Formula  Symmetry  System  Method  Result
AlW4  I4/m  -  r²SCAN  elastic constant C33 434.7 GPa; elastic constant C44 163.6 GPa; Poisson's ratio (Hill average) 0.283; longitudinal speed of sound in a polycrystal 5.271 km/s; transverse speed of sound in a polycrystal 2.902 km/s; elastic Debye temperature 384.9 K
Sc4NiAu2Ga  R-3m  -  HSE06  elastic constant C33 184.7 GPa; elastic constant C44 40.35 GPa; Poisson's ratio (Hill average) 0.323; longitudinal speed of sound in a polycrystal 4.521 km/s; transverse speed of sound in a polycrystal 2.312 km/s; elastic Debye temperature 291.6 K
Cs2NiH5  P4/mmm  -  PBEsol  elastic constant C33 41.87 GPa; elastic constant C44 18.03 GPa; highest zone-centre vibration of the computed cell 1797 cm⁻¹; Poisson's ratio (Hill average) 0.233; longitudinal speed of sound in a polycrystal 3.218 km/s; transverse speed of sound in a polycrystal 1.900 km/s
Zr2InC MAX phase  -  -  HSE06  elastic constant C33 239.8 GPa; elastic constant C44 85.36 GPa; Poisson's ratio (Hill average) 0.204; longitudinal speed of sound in a polycrystal 6.032 km/s; transverse speed of sound in a polycrystal 3.679 km/s; elastic Debye temperature 459.5 K
Sc8ZrP6  R-3  P = 1.5 GPa  PBEsol  elastic constant C33 77.86 GPa; elastic constant C44 70.43 GPa; Poisson's ratio (Hill average) 0.260; longitudinal speed of sound in a polycrystal 6.162 km/s; transverse speed of sound in a polycrystal 3.511 km/s; elastic Debye temperature 432.2 K
Ti3V3MoCo  R-3  -  PBEsol  elastic constant C33 178.1 GPa; elastic constant C44 42.26 GPa; Poisson's ratio (Hill average) 0.435; longitudinal speed of sound in a polycrystal 5.551 km/s; transverse speed of sound in a polycrystal 1.881 km/s; elastic Debye temperature 264.3 K
VNi3  P6_3/mmc  -  LDA  elastic constant C33 469.3 GPa; elastic constant C44 79.32 GPa; Poisson's ratio (Hill average) 0.313; longitudinal speed of sound in a polycrystal 6.771 km/s; transverse speed of sound in a polycrystal 3.530 km/s; elastic Debye temperature 538.0 K
Ta6Pd7  R-3m  -  r²SCAN  elastic constant C33 378.2 GPa; elastic constant C44 46.16 GPa; Poisson's ratio (Hill average) 0.346; longitudinal speed of sound in a polycrystal 4.740 km/s; transverse speed of sound in a polycrystal 2.298 km/s; elastic Debye temperature 303.6 K